At the DFT (r2SCAN) level, an O atom (bonded to 1 In and 2 Ga at 1.81 to 2.15 Å) in reduced-density amorphous InGaZnO4 (ρ = 5.24 g cm⁻³) (pristine, quenched model 8) (remark: such values missed their lab check; a learned potential made the glass) shows a ¹⁷O QCC (C_Q) of 4.21 MHz and an asymmetry ηQ of the quadrupole coupling tensor of 0.49.